{"compound": "zinc-blende ZnS", "space_group": "F-43m", "system": "Na on Zn's site next to a vacancy of S, charge +1, atom: Zn with 3 S at 2.24 to 2.25 Å, 3.0 Å from the defect", "method": "PBEsol ΔSCF on r2SCAN geometries", "remark": "such values missed their lab check, which had only other elements", "ΔE_B(Zn 2p) relative to the perfect crystal [eV]": 1.05}